DFT results

crystal  space group  system  theory  remark  energy relative to the Cm order with 50% unlike pairs [meV/atom]
MgAg2SnTe3Se  Cm  -  optB88-vdW  doubtful: it includes the strain energy of another functional's geometry  0.002
Si2GeC3  Cm  -  HSE06 hybrid DFT  doubtful: it includes the strain energy of another functional's geometry  13.21
ordered Ga0.375Al0.625As  Cm, monoclinic  Cm order with 58% unlike pairs  r2SCAN meta-GGA  -  0.472
ordered SnS0.5Se1.5  C2/m, monoclinic  C2/m order with 39% unlike pairs  optB88-vdW  doubtful: it includes the strain energy of another functional's geometry  -0.468
BaMg2AsBi  P3m1, trigonal  -  HSE12  doubtful: it includes the strain energy of another functional's geometry  0.018